{"formula": "As2Sr2CaCu2O8", "sg": "I4/mmm", "xc": "r2SCAN", "DOS within ~0.4 eV of EF [states/eV per atom]": 0.176}
{"formula": "Mn2PCl", "sg": "P4mm", "xc": "vdW-DF-cx", "remark": "doubtful", "DOS within ~0.4 eV of EF [states/eV per atom]": 0.404}
{"formula": "ThReB4", "sg": "Cmmm", "case": "-1% biaxial strain in the (001) plane", "xc": "r2SCAN", "DOS within ~0.4 eV of EF [states/eV per atom]": 0.222, "strain energy [meV atom⁻¹]": 3.743, "average of the two in-plane principal stresses (tension taken as positive) [GPa]": -5.547}
{"formula": "TaGe2Sb", "sg": "P3m1", "xc": "optB88-vdW", "DOS within ~0.4 eV of EF [states/eV per atom]": 0.515}
{"formula": "TiNb4VN6", "sg": "Pmm2", "xc": "LDA", "DOS within ~0.4 eV of EF [states/eV per atom]": 0.533}
{"formula": "WSn3Se8", "sg": "P-3m1", "xc": "rVV10", "DOS within ~0.4 eV of EF [states/eV per atom]": 0.311}
{"formula": "HfTa2C3", "sg": "P2/m", "xc": "PBE", "DOS within ~0.4 eV of EF [states/eV per atom]": 0.283}
{"formula": "TaTi3Si8", "sg": "Pmm2", "xc": "LDA", "DOS within ~0.4 eV of EF [states/eV per atom]": 0.337}